[DFT (PBEsol)] Hf3Nb2Mo3N8 [Pm], uniaxially strained by +1.5% along [100]: a = 5.130 angstrom, length of lattice vector b = 2.927 angstrom, lattice parameter c = 11.46 angstrom, density = 10.82 g cm⁻³, mean nearest-neighbour (NN) spacing = 2.203 angstrom, minimum first-shell distance around Hf = 2.226 angstrom